{"formula": "CaCu2Bi2O4Se2", "sg": "I4/mmm", "case": "neutral Bi vacancy, 33-atom cell, from the pure elements", "xc": "rVV10", "E_f [eV]": 7.12}
{"formula": "AuCu2Zn", "sg": "Pmm2", "case": "(110) surface, 6.5 Å film", "xc": "HSE12s", "remark": "doubtful: it includes the strain energy of another functional's geometry", "surface formation energy [J/m^2]": 0.97}
{"formula": "rhombohedral InGa₆P₇", "sg": "R3", "xc": "DFT-r2SCAN", "lattice parameter along the a axis [Å]": 10.31, "c-axis lattice parameter [Å]": 9.554}
{"formula": "tetragonal SrMg₂PtIn", "sg": "I4mm", "case": "(100) facet, film thickness 13.1 Å", "xc": "DFT (LDA)", "WF [eV]": 2.91}
{"formula": "tetragonal YTi₂Al₄", "sg": "I4/mmm", "xc": "DFT-r2SCAN", "volume per atom [Å3/atom]": 18.3}
{"formula": "Ti5Ni4Pd2Al", "sg": "Imm2", "xc": "DFT-PBEsol", "magnetic moment per atom [μB per atom]": 0.06}
{"formula": "hexagonal Ti₄InSiC₂", "sg": "P-6m2", "xc": "SevenNet-0 (machine-learned potential)", "volume per atom [Å3/atom]": 14.1}
{"formula": "hexagonal Zr₂V₃Ir", "sg": "P6₃/mmc", "xc": "DFT-r2SCAN", "lattice parameter along the a axis [Å]": 5.194, "c-axis lattice parameter [Å]": 8.475}
{"formula": "Hg5O4Cl2", "sg": "Ibam", "case": "neutral Hg vacancy (site 1 of 3), 44-atom cell", "xc": "DFT-HSE06", "theoretical widest band gap in the vicinity of the Fermi level [eV]": 1.266, "theoretical highest occupied to lowest unoccupied eigenvalue gap [eV]": 0.101, "total magnetic moment per cell [μ_B]": 2, "largest local spin magnetic moment μ_spin [μ_B]": 0.585}
{"formula": "tetragonal Ca₃CuN₂O", "sg": "P4/mmm", "case": "(110) facet, film thickness 9.8 Å", "xc": "DFT-HSE06", "theoretical electronic band gap [eV]": 0.00}
{"formula": "tetragonal CaScPt₂Al", "sg": "I-4m2", "case": "(100) facet, film thickness 12.5 Å", "xc": "DFT-PBEsol", "surface formation energy [J/m^2]": 1.23}
{"formula": "SrSc4Zn5", "sg": "P4/mmm", "xc": "DFT-HSE06", "theoretical electronic band gap [eV]": 0.00}
{"formula": "rhombohedral Hf₃C₂", "sg": "R-3m", "xc": "DFT-r2SCAN", "lattice parameter along the a axis [Å]": 3.287, "c-axis lattice parameter [Å]": 23.88, "mass per unit volume [g/cm^3]": 12.47, "mean distance to the closest neighbouring atom [Å]": 2.262, "min. internuclear distance [Å]": 2.241}
{"formula": "orthorhombic CsRbTe₃", "sg": "Cmc2₁", "case": "(110) facet, film thickness 20.5 Å", "xc": "DFT-HSE06", "theoretical electronic band gap [eV]": 1.45}
{"formula": "cubic AuBiTe", "sg": "P2₁3", "xc": "PET-OMat-S (machine-learned potential)", "bulk modulus [GPa]": 54}
{"formula": "tetragonal YScSi", "sg": "I4/mmm", "case": "(001) facet, film thickness 7.6 Å", "xc": "DFT-r2SCAN", "WF [eV]": 2.57}
{"formula": "tetragonal Y₂Sc₄InGaC₂", "sg": "I4/mmm", "xc": "DFT-PBEsol", "remark": "doubtful: differences from other cells or methods may come from unequal k-meshes, smearings or other settings", "G_VRH [GPa]": 78.39, "E_VRH [GPa]": 185.5}
{"formula": "wolframite-type NiMoO₄", "case": "rhodium incorporated on the molybdenum sublattice, 1 in every 8 substituted", "xc": "DFT-PBEsol", "remark": "not the ground state; doubtful: it includes the strain energy of another functional's geometry", "substitution energy E_sub [eV]": 5.58}
{"formula": "V", "sg": "Im-3m", "case": "Pt substituting for V, 12.5% Pt", "xc": "DFT (LDA)", "density of states N(E) averaged over approximately EF ± 0.4 eV [states/eV per atom]": 1.048}
{"formula": "orthorhombic ScGe", "sg": "Pnma", "xc": "DFT (LDA)", "density of states N(E) averaged over approximately EF ± 0.4 eV [states/eV per atom]": 0.516}
{"formula": "Ti2Pt2GaSb", "sg": "I-42d", "case": "(110) surface, 10.7 Å film", "xc": "DFT-r2SCAN", "surface formation energy [J/m^2]": 1.81}
{"formula": "MoVPt2Se8", "sg": "P2", "case": "sheet, 1 layer", "xc": "rVV10", "electron affinity [eV]": 5.01}
{"formula": "trigonal Sn₃Ge₂S₂Se₈", "sg": "P-3m1", "case": "phosphorus incorporated on the sulfur sublattice, 1 in every 6 substituted", "xc": "vdW-DF-cx", "density of states N(E) averaged over approximately EF ± 0.4 eV [states/eV per atom]": 0.367}
{"formula": "orthorhombic Pt₅Ag", "sg": "Cmmm", "xc": "DFT-PBEsol", "bulk modulus [GPa]": 255}